Computed values

[RPBE ΔSCF on r2SCAN+rVV10 geometries] O-covered Ir(111) (0.25 ML, fcc sites, 2×2), F atom (in a molecule with no bond to the surface; bonded to Cl; F-Cl 1.69 Å) of intact adsorbed ClF3, coverage 0.98 per nm² (remark: its lab check passed, but had no case like this; partly dissociated, with a bond stretched by over 18%; at best metastable, as a reacted form is lower; a charge-transfer final state, so the main line may lie higher): core-level F 1s binding energy (from the Fermi level, calibrated to one measured line) = 683.09 eV
[hybrid DFT (HSE06)] tetragonal BaTiO3, copper interstitial (Cu(i)) (remark: the perfect host is probably unstable at 0 K; a lower state may be missing; this method missed its lab check on levels): zero phonon line (electron capture at charge +3) = 2.40 eV, relaxation energy (electron capture at charge +3) = 1.08 eV, mean phonon energy (electron capture at charge +3) = 78 meV, lower bound on the Huang Rhys factor (electron capture at charge +3) = 13.7, classical barrier to nonradiative capture (electron capture at charge +3) = 0.41 eV, emission peak if radiative (electron capture at charge +3) = 1.33 eV
[DFT (r2SCAN)] interstitial O2 in amorphous InGaZnO_x (In:Ga:Zn = 5:1:3), charge -2, as a peroxide ion, with O bonded to In at 2.29 Å, Ga at 2.32 Å, In at 2.52 Å, and O bonded to Zn at 2.13 Å, In at 2.19 Å (remark: a learned potential made the glass): O-O bond length = 1.486 Å, highest harmonic wavenumber of the defect's atoms, with the host held = 844 cm-1, mean Bader charge of that O = -0.70 e
[B2GP-PLYP-D3(BJ)//ωB97X-D3(BJ)] dissociative electron ionisation of an isolated FeCl2(CO)3 molecule giving neutral FeCl(CO)3, Cl⁺ and 2 outgoing electrons (remark: not checked against measurements; a ground state's spin is unsure): thermochemical threshold energy at 0 K = 15.01 eV